Computed values

We ran GGA-PBEsol on TlBiF6 in R-3m (remark: doubtful: two programs disagree under PBEsol; without LO-TO splitting) and found that its highest phonon wavenumber at q = 0 (without LO–TO splitting) is 521 cm⁻¹.